## cubic Cu7 In1 [Fm-3m, cubic]
HSE06 results
K0: 116 GPa